Q: What does r²SCAN give for La2Au4Zn3Ge in P-4m2, #115?
A: The CIELAB lightness L* is 84, the CIELAB a* is 0.00, the b* coordinate in CIELAB colour space is 7 and the CIELAB chroma is 7.

Q: What does r²SCAN give for Ni2Rh5Pt in I4/mmm, #139?
A: The absolute value of the spin moment μS at the Ni site (SOC included) is 1.01 μ_B, the absolute value of the spin moment μS at the Rh site (SOC included) is 0.52 μ_B, the absolute value of the spin moment μS at the Pt site (SOC included) is 0.21 μ_B and the total spin magnetization with SOC is 4.58 μB per formula unit.